Calculated properties

Crystal	System	Method	Remark	Average Pb nearest-neighbor distance [Å]	Minimum nearest-neighbour distance of Pb [Å]	Maximum Pb–ligand bond length [Å]	Displacement of the Pb atom from its ideal lattice site [Å]	net magnetisation per impurity atom [μB]	Mean nearest-neighbour distance at the substitution site in the pristine host [Å]
AlN:Pb (P63mc, [Pb] = 1.3×10²¹ cm⁻³, 2.78% of Al sites)	regular array of uncharged dopant atoms, r2SCAN-optimized cell of the undoped host, site point group 3m	DFT (r2SCAN)	not checked against measurements	2.222	2.199	2.292	0.06	1	1.891